Calculated properties

Crystal; Symmetry; Method; Formation enthalpy [eV atom⁻¹]
MnTe₄Ti₂; C2/m, no. 12; r2SCAN; -0.79
Sr3Ga3Si2; Cmcm; r2SCAN; -0.54
MoGaAl4; Cmc21; r2SCAN; -0.15
FePd5; R32; r2SCAN; -0.10